TaRe3S4Te4 (R3m), V substituting for Ta, 1 in 4 / MS-PBEl (remark: doubtful: it includes the strain energy of another functional's geometry) / ΔE<sub>sub</sub>: -0.05 eV
Mn2CoO6 (P-31m), sheet, 2 layers / r2SCAN+D3(BJ) / net spin moment: 0.78 μ_B/atom
ZrPbO<sub>3</sub> (P2<sub>1</sub>/c), N atom occupying an O lattice site (NO) (next to 3 Zr), substitution level 1/24 / DFT-HSE06 (remark: doubtful) / theoretical largest energy gap near the Fermi level: 2.202 eV
Sc<sub>4</sub>GeO<sub>8</sub> (100) (C2/m), slab thickness = 10.1 Å / HISS / electron affinity: 3.57 eV
AgCu<sub>3</sub>Ge<sub>4</sub>P<sub>4</sub>S<sub>4</sub> (R3m) / DFT-PBEsol / theoretical energy gap: 0.00 eV
Al<sub>2</sub>Cu<sub>9</sub>Ge (P4/mmm), In atom occupying a Ge lattice site (InGe), substitution level 1/4 / DFT-r2SCAN / ΔE<sub>sub</sub>: 0.11 eV
Cu<sub>3</sub>NiCo<sub>4</sub> (R-3m), neutral Ni vacancy (VNi), pure-element reservoirs, 32-atom supercell / DFT-r2SCAN / formation energy E<sub>f</sub>: 1.37 eV
Al<sub>3</sub>CuRu<sub>2</sub> (001) (Pmma), slab thickness = 12.6 Å / DFT-PBEsol / density of states within about 0.2 eV of the Fermi energy: 0.642 states/eV per atom
YFeF6 (Fm-3m), (001) surface, 4.1 Å film / DFT-HSE06 / surface energy σ: 0.75 J/m2
VNb<sub>2</sub>C<sub>2</sub>, thin film exposing the (001) face, ~11 Å thick, indexed on the ordered crystal's axes, outermost V replaced by W / DFT-PBEsol / density of states within about 0.2 eV of the Fermi energy: 0.666 states/eV per atom
Ru<sub>4</sub>Ti<sub>3</sub>Ta (Im-3m) / DFT-r2SCAN / ΔH<sub>f</sub>: -0.74 eV/atom
CoPt8 (I4/mmm), (100) surface, 8.2 Å film / DFT-r2SCAN / density of states within about 0.2 eV of the Fermi energy: 1.172 states/eV per atom / spin polarisation in the vicinity of the Fermi level: -23.65 % / maximum atom-resolved spin moment: 2.355 μ_B
Ti<sub>2</sub>Si (P-62m) / MS-PBEl / density of states within about 0.4 eV of the Fermi energy: 0.664 states/eV per atom
In<sub>7</sub>Au<sub>2</sub>Sr<sub>3</sub> (100) (C2/m), slab thickness = 5.0 Å / r2SCAN+rVV10 / density of states within about 0.2 eV of the Fermi energy: 0.633 states/eV per atom
purple plague (Al<sub>2</sub>Au), Ag atom occupying an Au lattice site (AgAu), substitution level 1/8 / vdW-DF-C09 / density of states within about 0.4 eV of the Fermi energy: 0.291 states/eV per atom
Ag<sub>3</sub>Rh<sub>2</sub>Mg<sub>4</sub> (10-10) (P-3m1), slab thickness = 7.7 Å / DFT-PBEsol / density of states within about 0.2 eV of the Fermi energy: 0.441 states/eV per atom
AuBa<sub>2</sub>N (11-20) (R3m), slab thickness = 4.0 Å / DFT-PBEsol / electron affinity: 1.77 eV
BaTiPt (P4/nmm), (101) surface, 11.6 Å film / DFT-PBEsol / density of states within about 0.2 eV of the Fermi energy: 1.306 states/eV per atom
ordered Zr<sub>0.5</sub>Ti<sub>0.5</sub>Ge<sub>0.5</sub>Si<sub>1.5</sub> (C222<sub>1</sub>), neutral Si vacancy (VSi) (10-fold site), pure-element reservoirs, 36-atom supercell / DFT-PBEsol / formation energy E<sub>f</sub>: 2.10 eV
CdCu<sub>2</sub>SiS<sub>3</sub>Te (Cm), P atom occupying a S lattice site (PS) (site 1 of 2), substitution level 1/12 / DFT-r2SCAN / lattice parameter a: 8.024 Å / cell parameter along the b axis: 7.876 Å / lattice parameter c: 6.601 Å / avg. dopant–NN distance (4 neighbors): 2.281 Å / change in average atomic volume: 0.243 %
InBi (P4/nmm), (100) surface, 4.9 Å film / SevenNet-l3i5 (machine-learned potential) / surface energy σ: 0.25 J/m2
Ga<sub>4</sub>IrCa (Pmma), Ge atom occupying a Ga lattice site (GeGa) (next to 2 Ca, 8 Ga and 2 Ir), substitution level 1/16 / DFT-PBEsol / density of states within about 0.4 eV of the Fermi energy: 0.206 states/eV per atom
AgPd<sub>2</sub>Ti<sub>2</sub> (100) (P4/mbm), slab thickness = 3.7 Å / r2SCAN+D3(BJ)-ATM / theoretical energy gap: 0.00 eV
Hg2STe (I-42d) / DFT-HSE06 / theoretical HOMO-LUMO energy gap ΔE<sub>HL</sub>: 0.068 eV
InAu<sub>2</sub>Pd (I-4m2), neutral In vacancy (VIn), pure-element reservoirs, 32-atom supercell / PET-MAD-S 1.6 (machine-learned potential) / formation energy E<sub>f</sub>: 1.63 eV
Si<sub>3</sub>C (P-6m2) / PET-OMat-S (machine-learned potential) / ΔH<sub>f</sub>: 0.37 eV/atom
Li2Ba2ThS5 (C2/m) / DFT-r2SCAN / ΔH<sub>f</sub>: -2.17 eV/atom
ordered AgGaS<sub>1.5</sub>Te<sub>0.5</sub> (C2), Pb atom occupying a Ga lattice site (PbGa), substitution level 1/8 / DFT-r2SCAN / lattice parameter a: 12.45 Å / cell parameter along the b axis: 5.832 Å / lattice parameter c: 6.026 Å / avg. dopant–NN distance (4 neighbors): 2.759 Å / change in average atomic volume: 2.976 %
ZnAgYLa (110) (F-43m), slab thickness = 10.3 Å / DFT-PBEsol / density of states within about 0.2 eV of the Fermi energy: 1.007 states/eV per atom
ZnRu<sub>2</sub>Cr (110) (P4/mmm), slab thickness = 8.1 Å / HISS / work function Φ: 4.75 eV
LaPd4Sn6 (I-42m), (001) surface, 15.0 Å film / r2SCAN+D3(BJ) / density of states within about 0.2 eV of the Fermi energy: 0.427 states/eV per atom
SnCd<sub>2</sub>Si<sub>2</sub>O<sub>8</sub> (C2/m), neutral Sn self-interstitial (Sn<sub>i</sub>), pure-element reservoirs, 26-atom supercell / DFT-PBEsol (remark: doubtful: two programs disagree under PBEsol) / formation energy E<sub>f</sub>: -0.22 eV